| Compound | Symmetry | System | Method | Result |
|---|---|---|---|---|
| Ti₂PbCN₂ | P3m1, trigonal | in the unit cell of Ti₂NiCN₂ | PBEsol | mean distance to the nearest neighbour 2.082 Å; mean distance from the Pb site to its 3 nearest neighbours 2.281 Å |
| LaFeO₃ | Pm-3m, cubic | in the unit cell of LaAlO₃ | PBEsol | mean distance to the nearest neighbour 2.042 Å; mean distance from the Fe site to its 6 nearest neighbours 1.886 Å |
| BiAs₃Se₃Te₃ | - | isolated sheet, in the unit cell of BiSb₃Se₃Te₃ | r2SCAN | mean distance to the nearest neighbour 2.693 Å; height between the outermost atoms 7.018 Å; mean distance from the As site to its 6 nearest neighbours 2.911 Å |
| LaBiAl₂O₆ | P4/mmm, tetragonal | in the unit cell of LaYAl₂O₆ | PBE | mean distance to the nearest neighbour 2.037 Å; mean distance from the Bi site to its 12 nearest neighbours 2.665 Å |
| TiTaAl₄ | Imma, orthorhombic | (100)-plane biaxial strain: +2.4%, cell clamped out of plane | PBEsol | mean distance to the nearest neighbour 2.745 Å; shortest distance from Ta to its first shell of neighbours 2.764 Å; longest distance from Ta to its first shell of neighbours 3.129 Å |
| La2Ag3Pd3Al4 | Amm2 | -2.4% biaxial strain in the (100) plane, other dimensions held | PBE | mean distance to the nearest neighbour 2.714 Å; shortest distance from La to its first shell of neighbours 2.994 Å; longest distance from La to its first shell of neighbours 3.618 Å |
| WMoSe2Te2 | P3m1 | +1.6% uniaxial strain along [1-100], other dimensions held | rev-vdW-DF2 | mean distance to the nearest neighbour 2.616 Å; shortest distance from Mo to its first shell of neighbours 2.558 Å; longest distance from Mo to its first shell of neighbours 2.733 Å |
| Cr₂IBr₅ | - | isolated sheet, under an in-plane biaxial strain of -2% | PBEsol | mean distance to the nearest neighbour 2.492 Å; height between the outermost atoms 3.075 Å; shortest distance from Cr to its first shell of neighbours 2.467 Å; longest distance from Cr to its first shell of neighbours 2.656 Å |
| Ga5AlN4As2 | P3m1 | +2.25% shear strain between [0001] and [1-100] | PBEsol | mean distance to the nearest neighbour 2.020 Å; shortest distance from As to its first shell of neighbours 2.330 Å; longest distance from As to its first shell of neighbours 2.492 Å |
| Ni₂Ti₂N₃F₃ | R3, rhombohedral | (0001)-plane biaxial strain: +2%, cell clamped out of plane | PBE | mean distance to the nearest neighbour 1.989 Å; shortest distance from Ti to its first shell of neighbours 1.942 Å; longest distance from Ti to its first shell of neighbours 2.099 Å |
| Ti₃Mo₃C₄Si₂ | P3m1, trigonal | in the unit cell of Ti₃Ta₃C₄Si₂ | PBEsol | mean distance to the nearest neighbour 2.219 Å; mean distance from the Mo site to its first shell of neighbours 2.167 Å |
| Sb₂Se₂Te | R-3m, rhombohedral | (0001)-plane biaxial strain: +2%, cell clamped out of plane | PBE+D3(BJ) | mean distance to the nearest neighbour 2.905 Å; shortest distance from Se to its first shell of neighbours 2.841 Å; longest distance from Se to its first shell of neighbours 2.841 Å |